Simulation summary

Calculations on an O atom (of a hydroxyl; neighbours In at 2.09 Å (which has 5 O), In at 2.28 Å (6 O), In at 2.41 Å (6 O); H at 0.972 Å; 0.97 Å from the defect) at interstitial H (charge +1; as a hydroxyl; nearest metals In at 2.5 Å, In at 2.5 Å, In at 2.8 Å, In at 3.0 Å and In at 3.3 Å) in amorphous In-Ga-Zn oxide (In:Ga:Zn = 4:1:1) (1 eV broadening, energy scale calibrated to ZnO's measured peak) with r2SCAN with half a core hole (remark: not checked against measurements; a learned potential made the glass) yield a peak cross-section of the O K-edge absorption (1st of 2 peaks) of 1.14 Mb and a peak cross-section of the O K-edge absorption (2nd of 2 peaks) of 0.89 Mb.

Calculations on the mean spectrum of 8 random O atoms in amorphous In-Ga-Zn oxide (In:Ga:Zn = 4:2:3) (defect-free, quenched sample 6, 1 eV broadening, energy scale calibrated to ZnO's measured peak) with LAK with a full core hole on r2SCAN geometries (remark: not checked against measurements; a learned potential made the glass) yield a peak cross-section of the O K-edge absorption (the only peak) of 0.93 Mb.

With LAK with a full core hole on r2SCAN geometries, we obtain for an O atom (of a hydroxyl; neighbours Ga at 1.89 Å (which has 4 O), Ga at 1.90 Å (4 O); H at 0.991 Å; 0.99 Å from the defect) at interstitial H (charge +1; as a hydroxyl; nearest metals Ga at 2.4 Å, Ga at 2.5 Å, Ga at 2.7 Å, Ga at 3.1 Å and Ga at 3.4 Å) in amorphous oxide of Ga and Zn in the atomic ratio 5:1 (1 eV broadening, energy scale calibrated to ZnO's measured peak) (remark: not checked against measurements; a learned potential made the glass; includes a lasting rearrangement of the glass) a peak cross-section of the O K-edge absorption (1st of 3 peaks) of 1.17 Mb, a peak cross-section of the O K-edge absorption (2nd of 3 peaks) of 1.35 Mb and a peak cross-section of the O K-edge absorption (3rd of 3 peaks) of 0.54 Mb.

Calculations on an O atom (neighbours In at 2.08 Å (which has 5 O), In at 2.21 Å (5 O), Zn at 2.22 Å (6 O), In at 2.40 Å (5 O)) in amorphous oxide with a metal composition of In:Ga:Zn = 5:1:6 (defect-free, quenched sample 7, 1 eV broadening, energy scale calibrated to ZnO's measured peak) with r2SCAN with a full core hole (remark: not checked against measurements; a learned potential made the glass) yield a peak cross-section of the O K-edge absorption (1st of 3 peaks) of 1.15 Mb, a peak cross-section of the O K-edge absorption (2nd of 3 peaks) of 0.65 Mb and a peak cross-section of the O K-edge absorption (3rd of 3 peaks) of 0.83 Mb.

With r2SCAN with a full core hole, we obtain for an O atom (neighbours Ga at 1.88 Å (which has 4 O), Zn at 2.07 Å (4 O), In at 2.10 Å (4 O), Zn at 2.49 Å (5 O); 2.48 Å from the defect) at an O vacancy (charge +2; the missing O was bonded to 1 In, 1 Ga and 2 Zn; nearest metals In at 2.2 Å, Zn at 2.3 Å, Ga at 2.5 Å, Zn at 2.6 Å and In at 3.6 Å) in amorphous oxide with a metal composition of In:Ga:Zn = 3:2:1 (1 eV broadening, energy scale calibrated to ZnO's measured peak) (remark: not checked against measurements; a learned potential made the glass; includes a lasting rearrangement of the glass) a peak cross-section of the O K-edge absorption (1st of 2 peaks) of 1.37 Mb and a peak cross-section of the O K-edge absorption (2nd of 2 peaks) of 0.74 Mb.

Calculations on an O atom (neighbours Ga at 1.85 Å (which has 4 O), Ga at 1.94 Å (5 O), Ga at 2.05 Å (5 O); 2.5 Å from the defect) at an O vacancy (charge +2; the missing O was bonded to 3 Ga; nearest metals Ga at 2.2 Å, Ga at 2.5 Å, Ga at 2.5 Å, Ga at 3.0 Å and Ga at 3.6 Å) in amorphous Ga2O3 (1 eV broadening, energy scale calibrated to ZnO's measured peak) with r2SCAN with a full core hole (remark: not checked against measurements; a learned potential made the glass) yield a peak cross-section of the O K-edge absorption (1st of 5 peaks) of 1.03 Mb, a peak cross-section of the O K-edge absorption (2nd of 5 peaks) of 0.90 Mb, a peak cross-section of the O K-edge absorption (3rd of 5 peaks) of 0.76 Mb, a peak cross-section of the O K-edge absorption (4th of 5 peaks) of 0.70 Mb and a peak cross-section of the O K-edge absorption (5th of 5 peaks) of 0.36 Mb.

With r2SCAN with a full core hole, we obtain for an O atom (neighbours Ga at 1.95 Å (which has 5 O), Zn at 1.97 Å (4 O), In at 2.17 Å (6 O), In at 2.43 Å (6 O)) in amorphous In-Ga-Zn oxide (In:Ga:Zn = 3:1:2) (defect-free, quenched sample 2, 1 eV broadening, energy scale calibrated to ZnO's measured peak) (remark: not checked against measurements; a learned potential made the glass) a peak cross-section of the O K-edge absorption (1st of 5 peaks) of 0.84 Mb, a peak cross-section of the O K-edge absorption (2nd of 5 peaks) of 0.99 Mb, a peak cross-section of the O K-edge absorption (3rd of 5 peaks) of 1.01 Mb, a peak cross-section of the O K-edge absorption (4th of 5 peaks) of 0.66 Mb and a peak cross-section of the O K-edge absorption (5th of 5 peaks) of 0.32 Mb.

Calculations on an O atom (neighbours Zn at 2.00 Å (which has 5 O), In at 2.09 Å (6 O), In at 2.12 Å (6 O); 2.66 Å from the defect) at an O vacancy (charge +2; the missing O was bonded to 4 In; nearest metals In at 2.0 Å, In at 2.5 Å, In at 2.9 Å, In at 3.0 Å and Zn at 3.2 Å) in amorphous In-Zn oxide (In:Zn = 5:1) (1 eV broadening, energy scale calibrated to ZnO's measured peak) with LAK with a full core hole on r2SCAN geometries (remark: not checked against measurements; a learned potential made the glass; includes a lasting rearrangement of the glass) yield a peak cross-section of the O K-edge absorption (1st of 2 peaks) of 0.86 Mb and a peak cross-section of the O K-edge absorption (2nd of 2 peaks) of 0.65 Mb.

Calculations on an O atom (of a hydroxyl; neighbours In at 2.25 Å (which has 6 O), In at 2.29 Å (6 O), In at 2.30 Å (6 O); H at 0.983 Å; 0.98 Å from the defect) at interstitial H (charge +1; as a hydroxyl; nearest metals Zn at 2.4 Å, In at 2.5 Å, In at 2.6 Å, In at 2.7 Å and Zn at 2.8 Å) in amorphous oxide of In and Zn in the atomic ratio 2:1 (1 eV broadening, energy scale calibrated to ZnO's measured peak) with r2SCAN with half a core hole (remark: not checked against measurements; a learned potential made the glass) yield a peak cross-section of the O K-edge absorption (1st of 3 peaks) of 1.17 Mb, a peak cross-section of the O K-edge absorption (2nd of 3 peaks) of 1.26 Mb and a peak cross-section of the O K-edge absorption (3rd of 3 peaks) of 0.45 Mb.

Calculations on an O atom (neighbours Ga at 1.83 Å (which has 4 O), Zn at 1.98 Å (4 O), In at 2.11 Å (5 O)) in amorphous In-Ga-Zn oxide (In:Ga:Zn = 1:1:2) (defect-free, quenched sample 8, 1 eV broadening, energy scale calibrated to ZnO's measured peak) with r2SCAN with a full core hole (remark: not checked against measurements; a learned potential made the glass) yield a peak cross-section of the O K-edge absorption (1st of 2 peaks) of 0.77 Mb and a peak cross-section of the O K-edge absorption (2nd of 2 peaks) of 0.85 Mb.

With LAK with a full core hole on r2SCAN geometries, we obtain for an O atom (neighbours Ga at 1.95 Å (which has 5 O), In at 2.10 Å (6 O), In at 2.11 Å (6 O); 3.62 Å from the defect) at an O vacancy (charge 0; the missing O was bonded to 2 In and 1 Ga; nearest metals Ga at 1.6 Å, In at 1.9 Å, In at 2.4 Å, Ga at 3.0 Å and Ga at 3.4 Å) in amorphous oxide of In and Ga in the atomic ratio 1:2 (1 eV broadening, energy scale calibrated to ZnO's measured peak) (remark: not checked against measurements; a learned potential made the glass) a peak cross-section of the O K-edge absorption (1st of 4 peaks) of 0.93 Mb, a peak cross-section of the O K-edge absorption (2nd of 4 peaks) of 0.90 Mb, a peak cross-section of the O K-edge absorption (3rd of 4 peaks) of 0.63 Mb and a peak cross-section of the O K-edge absorption (4th of 4 peaks) of 0.34 Mb.

Calculations on an O atom (neighbours Zn at 2.09 Å (which has 4 O), In at 2.17 Å (6 O), In at 2.26 Å (6 O), In at 2.27 Å (6 O), Zn at 2.34 Å (4 O)) in amorphous oxide of In and Zn in the atomic ratio 1:3 (defect-free, quenched sample 7, rearranged to a lower form, 1 eV broadening, energy scale calibrated to ZnO's measured peak) with r2SCAN with a full core hole (remark: not checked against measurements; a learned potential made the glass) yield a peak cross-section of the O K-edge absorption (1st of 3 peaks) of 1.08 Mb, a peak cross-section of the O K-edge absorption (2nd of 3 peaks) of 0.75 Mb and a peak cross-section of the O K-edge absorption (3rd of 3 peaks) of 0.80 Mb.

Calculations on an O atom (neighbours Ga at 1.88 Å (which has 4 O), Zn at 1.95 Å (4 O), In at 2.13 Å (6 O), Zn at 2.16 Å (4 O)) in InGaZnO₄ in a low-density amorphous state at 5.24 g/cm³ (defect-free, quenched sample 7, 1 eV broadening, energy scale calibrated to ZnO's measured peak) with r2SCAN with a full core hole (remark: not checked against measurements; a learned potential made the glass) yield a peak cross-section of the O K-edge absorption (1st of 2 peaks) of 0.84 Mb and a peak cross-section of the O K-edge absorption (2nd of 2 peaks) of 1.05 Mb.

Calculations on an O atom (neighbours Zn at 1.83 Å (which has 4 O), Zn at 1.86 Å (4 O), Zn at 1.91 Å (4 O); 2.74 Å from the defect) at an O vacancy (charge +2; the missing O was bonded to 1 Ga and 2 Zn; nearest metals Ga at 2.4 Å, Zn at 2.7 Å, Zn at 2.7 Å, Zn at 2.7 Å and Zn at 2.8 Å) in amorphous oxide of Ga and Zn in the atomic ratio 1:5 (1 eV broadening, energy scale calibrated to ZnO's measured peak) with LAK with a full core hole on r2SCAN geometries (remark: not checked against measurements; a learned potential made the glass) yield a peak cross-section of the O K-edge absorption (1st of 2 peaks) of 0.93 Mb and a peak cross-section of the O K-edge absorption (2nd of 2 peaks) of 0.47 Mb.

With r2SCAN with a full core hole, we obtain for an O atom (neighbours Ga at 1.87 Å (which has 4 O), Zn at 2.03 Å (4 O), In at 2.06 Å (3 O), Zn at 2.17 Å (4 O); 3.27 Å from the defect) at an O vacancy (charge +2; the missing O was bonded to 2 In and 2 Zn; nearest metals In at 2.4 Å, In at 2.4 Å, Zn at 2.6 Å, Zn at 3.4 Å and Zn at 3.5 Å) in amorphous oxide with a metal composition of In:Ga:Zn = 2:1:3 (1 eV broadening, energy scale calibrated to ZnO's measured peak) (remark: not checked against measurements; a learned potential made the glass) a peak cross-section of the O K-edge absorption (1st of 4 peaks) of 0.37 Mb, a peak cross-section of the O K-edge absorption (2nd of 4 peaks) of 0.79 Mb, a peak cross-section of the O K-edge absorption (3rd of 4 peaks) of 1.00 Mb and a peak cross-section of the O K-edge absorption (4th of 4 peaks) of 0.73 Mb.

With r2SCAN with a full core hole, we obtain for an O atom (neighbours Ga at 1.82 Å (which has 4 O), Zn at 1.91 Å (4 O), Zn at 2.04 Å (4 O)) in amorphous oxide of Ga and Zn in the atomic ratio 1:1 (defect-free, quenched sample 7, 1 eV broadening, energy scale calibrated to ZnO's measured peak) (remark: not checked against measurements; a learned potential made the glass) a peak cross-section of the O K-edge absorption (1st of 3 peaks) of 0.91 Mb, a peak cross-section of the O K-edge absorption (2nd of 3 peaks) of 1.11 Mb and a peak cross-section of the O K-edge absorption (3rd of 3 peaks) of 0.42 Mb.

With r2SCAN with half a core hole, we obtain for an O atom (neighbours Ga at 1.84 Å (which has 4 O), Ga at 1.89 Å (4 O), In at 2.10 Å (6 O)) in amorphous oxide of In and Ga in the atomic ratio 1:5 (defect-free, quenched sample 2, 1 eV broadening, energy scale calibrated to ZnO's measured peak) (remark: not checked against measurements; a learned potential made the glass) a peak cross-section of the O K-edge absorption (1st of 3 peaks) of 1.01 Mb, a peak cross-section of the O K-edge absorption (2nd of 3 peaks) of 1.16 Mb and a peak cross-section of the O K-edge absorption (3rd of 3 peaks) of 0.47 Mb.

With r2SCAN with a full core hole, we obtain for an O atom (neighbours Zn at 2.08 Å (which has 4 O), In at 2.17 Å (6 O), In at 2.18 Å (6 O), In at 2.29 Å (5 O)) in amorphous oxide with a metal composition of In:Ga:Zn = 5:1:3 (defect-free, quenched sample 5, 1 eV broadening, energy scale calibrated to ZnO's measured peak) (remark: not checked against measurements; a learned potential made the glass) a peak cross-section of the O K-edge absorption (1st of 4 peaks) of 1.09 Mb, a peak cross-section of the O K-edge absorption (2nd of 4 peaks) of 0.79 Mb, a peak cross-section of the O K-edge absorption (3rd of 4 peaks) of 0.54 Mb and a peak cross-section of the O K-edge absorption (4th of 4 peaks) of 0.44 Mb.

Calculations on an O atom (neighbours Ga at 2.09 Å (which has 5 O), In at 2.13 Å (5 O), In at 2.25 Å (5 O), In at 2.51 Å (6 O)) in amorphous In-Ga oxide (In:Ga = 1:1) (defect-free, quenched sample 8, 1 eV broadening, energy scale calibrated to ZnO's measured peak) with r2SCAN with half a core hole (remark: not checked against measurements; a learned potential made the glass) yield a peak cross-section of the O K-edge absorption (the only peak) of 1.13 Mb.

Calculations on an O atom (of a hydroxyl; neighbours Ga at 1.87 Å (which has 4 O), In at 2.25 Å (6 O); H at 0.971 Å; 0.97 Å from the defect) at interstitial H (charge +1; as a hydroxyl; nearest metals Ga at 2.3 Å, In at 2.8 Å, Ga at 3.0 Å, Zn at 3.1 Å and Ga at 3.2 Å) in amorphous In-Ga-Zn oxide (In:Ga:Zn = 1:4:1) (1 eV broadening, energy scale calibrated to ZnO's measured peak) with r2SCAN with half a core hole (remark: not checked against measurements; a learned potential made the glass; includes a lasting rearrangement of the glass) yield a peak cross-section of the O K-edge absorption (1st of 2 peaks) of 1.26 Mb and a peak cross-section of the O K-edge absorption (2nd of 2 peaks) of 1.54 Mb.

With LAK with a full core hole on r2SCAN geometries, we obtain for an O atom (neighbours Ga at 1.87 Å (which has 4 O), Zn at 2.00 Å (4 O), Zn at 2.05 Å (4 O), Zn at 2.13 Å (4 O)) in amorphous oxide of Ga and Zn in the atomic ratio 1:2 (defect-free, quenched sample 7, 1 eV broadening, energy scale calibrated to ZnO's measured peak) (remark: not checked against measurements; a learned potential made the glass) a peak cross-section of the O K-edge absorption (1st of 3 peaks) of 1.13 Mb, a peak cross-section of the O K-edge absorption (2nd of 3 peaks) of 0.82 Mb and a peak cross-section of the O K-edge absorption (3rd of 3 peaks) of 0.46 Mb.

Calculations on an O atom (neighbours Zn at 2.01 Å (which has 4 O), Zn at 2.01 Å (4 O), In at 2.16 Å (5 O), In at 2.27 Å (6 O)) in amorphous oxide of In and Zn in the atomic ratio 1:5 (defect-free, quenched sample 1, 1 eV broadening, energy scale calibrated to ZnO's measured peak) with r2SCAN with half a core hole (remark: not checked against measurements; a learned potential made the glass) yield a peak cross-section of the O K-edge absorption (1st of 2 peaks) of 1.05 Mb and a peak cross-section of the O K-edge absorption (2nd of 2 peaks) of 1.32 Mb.

With r2SCAN with a full core hole, we obtain for an O atom (neighbours Ga at 1.96 Å (which has 5 O), In at 2.05 Å (5 O), In at 2.09 Å (6 O)) in amorphous oxide with a metal composition of In:Ga:Zn = 2:3:1 (defect-free, quenched sample 2, 1 eV broadening, energy scale calibrated to ZnO's measured peak) (remark: not checked against measurements; a learned potential made the glass) a peak cross-section of the O K-edge absorption (1st of 4 peaks) of 0.82 Mb, a peak cross-section of the O K-edge absorption (2nd of 4 peaks) of 0.90 Mb, a peak cross-section of the O K-edge absorption (3rd of 4 peaks) of 0.80 Mb and a peak cross-section of the O K-edge absorption (4th of 4 peaks) of 0.40 Mb.

Calculations on an O atom (of a hydroxyl; neighbours Zn at 1.99 Å (which has 4 O), Zn at 2.03 Å (4 O), Zn at 2.12 Å (6 O); H at 0.986 Å; 0.99 Å from the defect) at interstitial H (charge +1; as a hydroxyl; nearest metals Zn at 2.3 Å, Zn at 2.4 Å, In at 2.5 Å, Zn at 2.5 Å and Zn at 2.6 Å) in amorphous In-Zn oxide (In:Zn = 1:2) (1 eV broadening, energy scale calibrated to ZnO's measured peak) with LAK with a full core hole on r2SCAN geometries (remark: not checked against measurements; a learned potential made the glass) yield a peak cross-section of the O K-edge absorption (the only peak) of 1.42 Mb.